Simulation summary

Calculations on AlGeTe3 (No. 148) with DD-RSH-CAM with spin-orbit coupling yield a theoretical excess of the least direct gap over the band gap by DD-RSH-CAM of 0.03 eV.